Simulation summary

Calculations on Zr5AgHg2 in I4/mmm with r2SCAN yield a total magnetic moment per atom of 0.00 μ_B/atom.
Calculations on Al$_{2}$BiSb in No. 122 with r2SCAN+rVV10 yield a total magnetic moment per atom of 0.00 μ_B/atom.